Crystal; Symmetry; Method; Result
AuHf₄SiC₂; P6̄m2, hexagonal; r2SCAN; "per-atom electron population of the occupied C(2p) states 3.3; band center ε_2p − EF of occupied C states -3.53 eV"
Cu₆Zn₃Ge (copper zinc germanide); P2₁/m, monoclinic; r2SCAN; "per-atom electron population of the occupied Ge(4p) states 3.3; band center ε_4p − EF of occupied Ge states -4.41 eV"